Within r2SCAN shifted to the HSE06 gap, CaRhF<sub>6</sub> in P312 is found to have a calculated excess of the optical onset over the energy gap of 0.07 eV, a direct-transition absorption onset at α = 10 × 10⁴ cm⁻¹ of 3.43 eV, a direct-transition absorption coefficient α(589 nm) of 0.00 per μm and a theoretical maximum power conversion efficiency of a 0.5 μm thick solar cell from direct absorption of 5.6 %.
BiFeO<sub>4</sub> in I4<sub>1</sub>/a was studied in r2SCAN+U shifted to the HSE06 gap, where its calculated excess of the optical onset over the energy gap equals 0.04 eV, its direct-transition absorption onset at α = 10 × 10⁴ cm⁻¹ equals 1.83 eV, its direct-transition absorption coefficient α(589 nm) equals 15 per μm and its theoretical maximum power conversion efficiency of a 0.5 μm thick solar cell from direct absorption equals 29.8 %.
tetragonal RbTbTe₄ in P4/nbm was studied in r2SCAN+rVV10 shifted to the HSE06 gap (remark: 4f levels left out), where its calculated excess of the optical onset over the energy gap equals 1.22 eV, its direct-transition absorption onset at α = 10 × 10⁴ cm⁻¹ equals 2.01 eV, its direct-transition absorption coefficient α(589 nm) equals 12 per μm and its theoretical maximum power conversion efficiency of a 0.5 μm thick solar cell from direct absorption equals 6.0 %.
K2UO2I4 in C2/m was studied in r2SCAN+rVV10 shifted to the HSE06 gap, where its calculated excess of the optical onset over the energy gap equals 0.03 eV, its direct-transition absorption onset at α = 10 × 10⁴ cm⁻¹ equals 2.81 eV, its direct-transition absorption coefficient α(589 nm) equals 0.00 per μm and its theoretical maximum power conversion efficiency of a 0.5 μm thick solar cell from direct absorption equals 10.4 %.